First-principles data

Crystal, Symmetry, Method, Enthalpy of formation [eV/atom]
ordered Cd0.4Zn0.6O, Imm2, PBEsol, -1.28